m-HfO<sub>2</sub>, H<sub>i</sub>-W<sub>Hf</sub> pair, net spin 1 μB at charge 0 and 2 μB at charge -1; HISS + one-dimensional multiphonon theory with HSE06 coupling (remark: other routes probably dominate; such values missed their lab check badly, and real capture can be far faster); direct multiphonon electron capture cross-section at 300 K, charge state 0: 3.3e-17 cm²
4H-SiC [P6<sub>3</sub>mc, #186], complex of a C vacancy and vanadium replacing Si, on the hexagonal site of C and the quasi-cubic site of Si, net spin 0 μB at charge -1 and 1 μB at charge -2, in a metastable form at charge -1; r²SCAN + one-dimensional multiphonon theory with HSE06 coupling (remark: may be a broken-symmetry spin state; from an extrapolated curve; other routes probably dominate; such values missed their lab check badly, and real capture can be far faster); hole capture cross section by direct multiphonon emission at 300 K for the defect in charge state -2: 7.8e-24 cm²